Computed values

* tetragonal Ir2PtNiAl4 (P4mm), (110) facet, t_film = 4.2 Å: hybrid DFT (HSE06) (remark: doubtful: it includes the strain energy of another functional's geometry) surface energy 2.0 J m⁻²
* hexagonal La2RhPtP2 (P-6m2), (11-20) facet, t_film = 6.2 Å: DFT-PBEsol E_vac − EF 3.6 eV
* monoclinic Fe4ZnGa (C2/m): DFT-PBEsol magnetic moment 1.5 Bohr magnetons per atom
* IrSn (P-3m1), Ta substituting for Sn, 1 in 18: DFT (r2SCAN) electronic density of states near the Fermi level (within about 0.4 eV) 0.381 states/eV per atom